Simulation summary

compound  space group  system  method  remark  result
a-InZnO (In:Zn = 1:2)  -  In atom (bonded to 6 O; 2.53 Å from the defect) at interstitial H (charge -1; as a hydroxyl; nearest metals In at 2.5 Å, In at 2.6 Å, In at 2.8 Å, In at 2.9 Å and In at 3.3 Å)  r²SCAN  such values missed their lab check, which had only other elements; a learned potential made the glass; metals trap two of the electrons, and in HSE06 such forms are almost never as stable as charge +1; includes a lasting rearrangement of the glass  quadrupole coupling C_Q of ¹¹⁵In 231 MHz; field-gradient asymmetry η 0.75
the reaction Al(N(CH3)2)2(Me-amd)* → Al(N(CH3)2)(Me-amd)* + N(CH3)2* on Al-terminated NiAl(100)  -  Me-amd: N,N'-dimethylacetamidinate  harmonic transition-state theory on r2SCAN+rVV10//rev-vdW-DF2  the same calculation in rev-vdW-DF2 missed its lab check on barriers; the barrier may be far too high, as the path may not begin at the reactant's lowest pose; no saddle, as the path falls straight to the products  log10 of the forward rate constant in s⁻¹ (200 °C) 3.3; log10 of the forward rate constant in s⁻¹ (300 °C) 5.0; log10 of the forward rate constant in s⁻¹ (400 °C) 6.2; log10 of the backward rate constant in s⁻¹ (300 °C, per site at unit coverages) 3.7; log10 of the reaction probability per collision from the gas (300 °C) 0.0
reaction of ZrF3-NH2 (a model cluster for the oxidized zirconium nitride surface) with H2O2 in water that breaks the Zr–N bond without O–O cleavage  -  1 M etchant, 3 more waters treated explicitly, bond from the metal to the incoming group forms first  r2SCAN-D4/SMD//B3LYP-D4  this method missed its lab check; includes the metal's uptake of water; the metal may hold too few waters  Gibbs energy of the product complex relative to the separated reactants (25 °C) -180.1 kJ/mol
amorphous indium gallium zinc oxide with an atomic ratio of In:Ga:Zn = 1:2:1  -  H atom (of a hydroxyl; nearest O at 0.969 and 1.94 Å; its O has Ga at 1.88 Å (which has 5 O), Ga at 1.98 Å (5 O)) at interstitial H (charge -1; as a hydroxyl; nearest metals Ga at 2.3 Å, Ga at 2.3 Å, Zn at 2.8 Å, Zn at 3.0 Å and In at 3.0 Å)  r²SCAN  such values missed their lab check, which had only other elements; a learned potential made the glass; metals trap two of the electrons, and in HSE06 such forms are almost never as stable as charge +1; includes a lasting rearrangement of the glass  quadrupole coupling C_Q of ²H 0.281 MHz; field-gradient asymmetry η 0.08
intermediate of the gas-phase ligand exchange Ru(acac)2(CO)2 + AlH3 → RuH(acac)(CO)2 + AlH2(acac)  -  singlet, with both the old and the new bonds; acac: acetylacetonate  PBE0-D3(BJ)//ωB97X-D3(BJ)  not checked against measurements  enthalpy at 298 K relative to the separated reactants -168.3 kJ/mol
P-doped 2H-MoS2 (P63/mmc) with 1.56% of S sites substituted (5.8×10²⁰ cm⁻³)  -  bulk layered structure, periodically repeated neutral impurities, r2SCAN+rVV10 lattice of the pure host, spin-orbit coupling not included  LAK on r2SCAN+rVV10 geometries  not checked against measurements  Fermi level below the valence band edge 0.290 eV; Fermi level below the conduction band edge 1.317 eV
Mo(110) surface with a 1/2 ML (2×1) oxygen overlayer in threefold sites  -  surface Mo atom (bonded to 2 O and 10 Mo, and to N of the adsorbate; 1.0 Å below the adsorbate-free surface's top heavy atom) beside the adsorbed product of the step SiH3(NiPr2) → SiH3* + NiPr2*, adsorbate coverage of 0.89 per nm²  r2SCAN+rVV10  the product may have lower forms  shortest bond length Mo-O 2.04 Å; longest bond length Mo-O 2.08 Å; shortest bond length Mo-Mo 2.54 Å; longest bond length Mo-Mo 3.30 Å; bond length Mo-N (to the adsorbate) 2.28 Å
4H-SiC  -  C on the Si site paired with a C self-interstitial, 4H polytype, charge +1, spin 1/2, on the quasi-cubic site of Si, about Cs symmetry, nucleus: C with 1 C at 1.47 Å and 3 Si at 1.90 to 2.02 Å, 2.34 Å from the atom with the most spin  r2SCAN on HSE06 geometries  -  net spin on the atom (in its Voronoi cell) 0.043 electrons
TiSi  Pnma  vacancy-mediated migration of Ta, on the Ti site, paired with a V_Ti, axes b < c < a  r²SCAN  -  Bader charge of Ta (in the lowest state) 0.89 e; magnetic moment of Ta (in the lowest state) 0 μB; relaxation volume (in the lowest state) -1.9 Å³; shortest Ta-Si distance (in the lowest state) 2.57 Å; shortest Ta-Ti distance (in the lowest state) 3.20 Å
GaSb:Si (F-43m, [Si] = 1.1×10²¹ cm⁻³, 6.25% of the Sb sublattice)  -  regular array of uncharged dopant atoms, r2SCAN+rVV10-optimized cell of the undoped host, spin-orbit effects omitted  LAK on r2SCAN geometries  not checked against measurements  Fermi level below the valence band edge (undoped host with as many holes in jellium) 0.387 eV
InP (F-43m) with Pb on 1.56% of the In sites (3.1×10²⁰ cm⁻³)  -  periodic array of neutral dopants, at the undoped r2SCAN+rVV10 lattice, no spin-orbit coupling  LAK on r2SCAN geometries  not checked against measurements  calculated mean energy of the majority-spin Pb s level in the gap (above the valence band edge) 1.13 eV; calculated bottom of the majority-spin Pb s level in the gap (above the valence band edge) 0.89 eV; calculated top of the majority-spin Pb s level in the gap (above the valence band edge) 1.18 eV; filling of the majority-spin Pb s level in the gap 99 %; share on Pb of the majority-spin Pb s level in the gap 28 %
restructured form of amorphous InGaZnO4 with OH, subsequently with OH swapped for Cl at 6.9/nm²  -  recoil ejection of ZnCl from the surface, kick along the outward surface normal applied to ZnCl as a unit, bridging ligands included, 3 Zn-O, 1 Zn-Cl and 2 Cl-Zn surface bonds, Zn 1.70 Å beneath the topmost atom, 1.16 nm² supercell, T = 0 K  PBEsol on r2SCAN geometries  not checked against measurements; a learned potential made the glass  frozen-atom removal energy (to take neutral ZnCl far away with every atom frozen) 8.39 eV
aqueous oxidation of the Si-Si bond of SiH-Si at a corner of a ten-atom cage cut from silicon and capped with H, as on a (111) face (a cluster model of silicon) by H2O2 with F⁻  -  3 extra explicit H2O, preassociated etchant at 1 mol/L, multistep oxidation  ωB97M-V/C-PCM//B3LYP-D4  this method missed its lab check  Gibbs energy barrier at 25 °C (largest rise from the reactants or any minimum reached first) 100.2 kJ/mol; log10 of the Eyring rate per bond in s⁻¹ (25 °C, 1 mol/L of preassociated etchant) -4.8
HfO2  Pca21  O-site C paired with O-site C, charge +2, at a 4-fold site of O, C1 symmetry, local vibrational mode: the only one, mainly a stretch of C-C  HSE06 at r2SCAN's lattice  its lab check passed, but had no case like this  harmonic wavenumber 1914 cm-1
Zn3MgSe4  P-43m  Si interstitial, ordered alloy  r²SCAN  -  distance from the Si atom to its nearest neighbour, Se (charge +2) 2.50 Å; distance from the Si atom to its nearest neighbour, Se (charge +1) 2.37 Å; distance from the Si atom to its nearest neighbour, Zn (charge 0) 2.26 Å; distance from the Si atom to its nearest neighbour, Se (charge -1) 2.27 Å
AlGa7As8  F-43m  Al-site Pb, ordered alloy  r2SCAN with HSE06 band edges  spin-orbit coupling matters here, and is left out; this method missed its lab check  transition level above valence band (+1/0) 1.32 eV; transition level below conduction band (+1/0) 0.17 eV
gaseous Ir(CO)4  -  name: tetracarbonyliridium  binary-encounter-Bethe (BEB) theory on G0W0 levels//ωB97X-D3(BJ)  not checked against measurements  total electron-impact ionization cross section at 8 eV 0.112 Å²; total electron-impact ionization cross section at 10 eV 0.459 Å²; total electron-impact ionization cross section at 12 eV 1.35 Å²; total electron-impact ionization cross section at 15 eV 2.68 Å²; total electron-impact ionization cross section at 20 eV 5.78 Å²; total electron-impact ionization cross section at 30 eV 11.3 Å²
AlSc  Pm-3m  vacancy-mediated migration of Mn, substituting for Al, as a complex with a vacant Al site  r²SCAN  not checked against measurements  solute-vacancy binding energy (positive if they attract) -0.03 eV
Ru(0001) surface with a 1/4 ML p(2×2) oxygen adlayer in hcp hollow sites  -  In atom (in C2H6In; bonded to 2 C, and to O of the surface) of the adsorbed product of the step InMe3 → InMe2* + Me*, adsorbate coverage of 0.99 per nm²  r2SCAN on r2SCAN+rVV10 geometries  the product may have lower forms  Bader charge of In (ground state) 1.32 e; Bader charge of In (with the core hole, counting its charge) 1.49 e; adsorbate's gain of Bader electrons with the core hole (which overstates the charge transfer) 0.65
anatase TiO2  I41/amd  La interstitial, in the energetically most favorable arrangement on its migration route  GGA-PBEsol  a rival form or path lies close; not checked against measurements  relaxation volume (charge +3, Fermi level at the valence band top) 38.8 Å³; relaxation volume (charge +3, Fermi level at the conduction band bottom) 35.2 Å³
gaseous Au(C2H4)  -  name: (ethylene)gold  G0W0@ωB97X-D3(BJ)//ωB97X-D3(BJ)  not checked against measurements  binding energy of occupied level 1 (counted from the highest, with levels of like energy grouped) 6.9 eV; binding energy of occupied level 2 (counted from the highest, with levels of like energy grouped) 9.6 eV; binding energy of occupied level 3 (counted from the highest, with levels of like energy grouped) 9.9 eV; binding energy of occupied level 4 (counted from the highest, with levels of like energy grouped) 10.2 eV; binding energy of occupied level 5 (counted from the highest, with levels of like energy grouped) 10.5 eV; binding energy of occupied level 6 (counted from the highest, with levels of like energy grouped) 10.6 eV
Si3H8* → SiH3SiHSiH3* + H* over Si-terminated Mo3Si(110) in the presence of 3.7 N(CH3)2 per nm²  -  slab area 1.35 × 10⁻¹⁴ cm² per cell  harmonic transition-state theory on rev-vdW-DF2  this method missed its lab check on clean surfaces' barriers; the layer rearranges into a higher form than its reference, and a lower one may exist; the search may have missed a lower arrangement of the layer  log10 of the reaction probability per collision from the gas (300 °C, if the layer doesn't block it) 0.0
ZrHfO4  P-1  Al interstitial, ordered alloy  HSE06  a lower state may be missing; a charge may not be stable; the host's gap may be too narrow; this method missed its lab check  transition level above valence band (+1/0) 5.09 eV; transition level below conduction band (+1/0) 0.36 eV; transition level above valence band (0/-1) 5.19 eV; transition level below conduction band (0/-1) 0.26 eV
aqueous AlCl2(H2O)-NHAl(OH)2(H2O) + HF2⁻ reaction (Al–N cleavage, AlN cluster model)  -  1 M etchant, 3 more waters treated explicitly, bond from the metal to the incoming group forms first  LC-ωPBE-D3(BJ)/SMD//B3LYP-D4  this method missed its lab check; the metal has fewer neighbors than in many solids, so may react far more easily than its film; the metal may hold too few waters; ωB97M-V's barriers on metals are below measured ones; forms with a further bridge, which can be much lower, were left out  Gibbs energy barrier at 25 °C (largest rise from the reactants or any minimum reached first) 51.1 kJ/mol; log10 of the Eyring rate per bond in s⁻¹ (25 °C, 1 mol/L of etchant) 3.8